DFT results

According to PET-MAD-S 1.6 (machine-learned potential), Cu₃FeSi₄ (copper iron silicide) [No. 146] (under an applied pressure of 2.5 GPa) has a volume of 11.8 Å3/atom.